{"formula": "Li₃TaSe₂Te₂", "sg": "Cmm2", "xc": "DFT (PBEsol)", "lowest zone-center optical phonon frequency (negative if imaginary) [cm-1]": 34.45, "average high-frequency dielectric constant": 4.013, "long-wavelength index of refraction (isotropic average)": 2.003}
{"formula": "V3Cu4", "sg": "P6/mmm", "xc": "PET-MAD-S 1.6 (machine-learned potential)", "lowest zone-center optical phonon frequency (negative if imaginary) [cm-1]": 57.16}
{"formula": "Ca3SnF2", "sg": "Cmcm", "xc": "DFT (PBEsol)", "lowest zone-center optical phonon frequency (negative if imaginary) [cm-1]": 47.51}
{"formula": "HfTiRh₆", "sg": "P4/mmm", "xc": "DFT (PBEsol)", "lowest zone-center optical phonon frequency (negative if imaginary) [cm-1]": 117.2, "ρ_ph(300 K) in the ab plane [μΩ cm]": 13.63, "c-axis resistivity due to electron-phonon scattering at 300 K [μΩ cm]": 13.38, "electron-phonon coupling parameter": 0.393, "electronic mean free path at T = 300 K [nm]": 6.748}
{"formula": "Ag3SO4F", "sg": "P-43m", "xc": "SevenNet-0 (machine-learned potential)", "lowest zone-center optical phonon frequency (negative if imaginary) [cm-1]": 30.14}
{"formula": "Li₃In", "sg": "Fm3̄m", "case": "under 3 GPa pressure", "xc": "r2SCAN meta-GGA", "lowest zone-center optical phonon frequency (negative if imaginary) [cm-1]": 229.1}
{"formula": "Cs₃Au₂I", "sg": "Immm", "case": "-3% axial strain along [001] at fixed cross-section", "xc": "HSE06 hybrid DFT", "lowest zone-center optical phonon frequency (negative if imaginary) [cm-1]": 25.57}
{"formula": "dehydroxylated pyrophyllite (Al2Si4O11)", "sg": "P-1", "case": "+2.25% biaxial strain in the (001) plane", "xc": "rVV10", "lowest zone-center optical phonon frequency (negative if imaginary) [cm-1]": 90.81}